DFT (r2SCAN) run on Al₃BN₂P₂ (space group #115), neutral nitrogen vacancy (V_N), 64-atom cell finished: mean outward relaxation of the nearest neighbours around the defect = 0.006 Å, maximum host-atom displacement = 0.115 Å
DFT (r2SCAN) run on BaPtN (space group P42/mmc), neutral N vacancy, 24-atom cell finished: mean outward relaxation of the nearest neighbours around the defect = -0.230 Å, maximum host-atom displacement = 0.230 Å
DFT (r2SCAN) run on AlGa₂N₃ (space group #6), neutral nitrogen vacancy (V_N) (site 3 of 6), 24-atom cell finished: mean outward relaxation of the nearest neighbours around the defect = -0.053 Å, maximum host-atom displacement = 0.071 Å
DFT (r2SCAN) run on CuLaSrTe₃ (space group #2), neutral copper-on-lanthanum antisite (Cu_La), 36-atom cell finished: mean outward relaxation of the nearest neighbours around the defect = -0.150 Å, maximum host-atom displacement = 0.629 Å
DFT (r2SCAN) run on PbFe₂Ba₃O₉ (space group #164), neutral oxygen vacancy (V_O) (next to 2 Fe), 30-atom cell finished: mean outward relaxation of the nearest neighbours around the defect = 0.205 Å, maximum host-atom displacement = 0.206 Å
DFT (r2SCAN) run on CaIrNi (space group C2/m), neutral Ni vacancy, 36-atom cell finished: mean outward relaxation of the nearest neighbours around the defect = 0.070 Å, maximum host-atom displacement = 0.140 Å
DFT (r2SCAN) run on Ta₄ZrHf (space group #216), neutral hafnium-on-tantalum antisite (Hf_Ta), 24-atom cell finished: mean outward relaxation of the nearest neighbours around the defect = 0.076 Å, maximum host-atom displacement = 0.109 Å
DFT (r2SCAN) run on SnGe₃Si₆ (space group #8), neutral silicon vacancy (V_Si) (site 6 of 6), 30-atom cell finished: mean outward relaxation of the nearest neighbours around the defect = -0.577 Å, maximum host-atom displacement = 2.047 Å
r2SCAN+D3(BJ) run on W₂S₃Se (space group #44), neutral sulfur vacancy (V_S) (site 1 of 3), 24-atom cell finished: mean outward relaxation of the nearest neighbours around the defect = -0.042 Å, maximum host-atom displacement = 0.065 Å
r2SCAN+D3(BJ) run on Sn₄HfS₃Se₇ (space group #156), neutral sulfur-on-selenium antisite (S_Se) (site 3 of 7), 45-atom cell finished: mean outward relaxation of the nearest neighbours around the defect = -0.040 Å, maximum host-atom displacement = 0.042 Å
DFT (r2SCAN) run on Zn₂MgSe₂Te (space group #156), neutral zinc vacancy (V_Zn) (site 2 of 4), 48-atom cell finished: mean outward relaxation of the nearest neighbours around the defect = -0.081 Å, maximum host-atom displacement = 0.281 Å
DFT (r2SCAN) run on CoIrTa₄ (space group #124), neutral tantalum vacancy (V_Ta), 24-atom cell finished: mean outward relaxation of the nearest neighbours around the defect = -0.154 Å, maximum host-atom displacement = 0.351 Å
DFT (r2SCAN) run on AlGa₂B₅N₈ (space group #6), neutral boron vacancy (V_B) (site 2 of 5), 32-atom cell finished: mean outward relaxation of the nearest neighbours around the defect = 0.250 Å, maximum host-atom displacement = 0.353 Å
DFT (r2SCAN) run on AlIn₅P₆ (space group #5), neutral indium vacancy (V_In) (site 2 of 3), 36-atom cell finished: mean outward relaxation of the nearest neighbours around the defect = -0.191 Å, maximum host-atom displacement = 0.296 Å
DFT (r2SCAN) run on HfZr4NbN6 (space group P3m1), neutral N vacancy (site 1 of 6), 36-atom cell finished: mean outward relaxation of the nearest neighbours around the defect = 0.048 Å, maximum host-atom displacement = 0.089 Å
DFT (r2SCAN) run on Ga₃Y₄Mg (space group #123), neutral yttrium-on-gallium antisite (Y_Ga) (site 1 of 3), 32-atom cell finished: mean outward relaxation of the nearest neighbours around the defect = 0.156 Å, maximum host-atom displacement = 0.260 Å
DFT (PBEsol) run on Ni₁₂Co₅Fe (space group #65), neutral cobalt vacancy (V_Co) (site 2 of 3), 36-atom cell finished: mean outward relaxation of the nearest neighbours around the defect = -0.022 Å, maximum host-atom displacement = 0.049 Å
DFT (r2SCAN) run on Ag₃Pd (space group #59), neutral silver-on-palladium antisite (Ag_Pd), 32-atom cell finished: mean outward relaxation of the nearest neighbours around the defect = 0.016 Å, maximum host-atom displacement = 0.018 Å
DFT (r2SCAN) run on GaPd₃Pt₁₂ (space group #123), neutral palladium vacancy (V_Pd) (site 1 of 2), 32-atom cell finished: mean outward relaxation of the nearest neighbours around the defect = -0.050 Å, maximum host-atom displacement = 0.081 Å
DFT (r2SCAN) run on NiMgF₅ (space group #15), neutral magnesium-on-nickel antisite (Mg_Ni), 28-atom cell (remark: not the ground state) finished: mean outward relaxation of the nearest neighbours around the defect = 0.077 Å, maximum host-atom displacement = 0.263 Å
DFT (r2SCAN) run on VSr₃N₃ (space group #63), neutral vanadium vacancy (Vac_V), 28-atom cell finished: mean outward relaxation of the nearest neighbours around the defect = 0.466 Å, maximum host-atom displacement = 0.491 Å
DFT (r2SCAN) run on WNbSi₂C₄ (space group #156), neutral tungsten vacancy (V_W), 32-atom cell finished: mean outward relaxation of the nearest neighbours around the defect = 0.111 Å, maximum host-atom displacement = 0.146 Å
DFT (r2SCAN) run on rhombohedral LaGaO3 (space group R-3c), neutral La vacancy, 30-atom cell finished: mean outward relaxation of the nearest neighbours around the defect = 0.137 Å, maximum host-atom displacement = 0.137 Å
DFT (r2SCAN) run on GaIn₆Sb₇ (space group #1), neutral indium vacancy (V_In) (site 2 of 6), 28-atom cell finished: mean outward relaxation of the nearest neighbours around the defect = -0.341 Å, maximum host-atom displacement = 0.442 Å